Calculated properties

Formula & System & Method & Remark & Core-level O 1s binding-energy shift (relative to its element's mean in the defect-free film) [eV] \\
\hline
InGaZnO$_4$ (amorphous) & O atom (neighbours Ga at 1.85 Å (which has 4 O), Zn at 2.10 Å (4 O), Zn at 2.14 Å (5 O), In at 2.22 Å (4 O); 2.32 Å from the defect) at an O vacancy (charge 0; the missing O was bonded to 2 In, 1 Ga and 1 Zn; nearest metals In at 2.0 Å, In at 2.1 Å, Ga at 2.4 Å, Zn at 2.4 Å and In at 3.2 Å) & LAK ΔSCF on r²SCAN geometries & not checked against measurements; a learned potential made the glass & 0.02 \\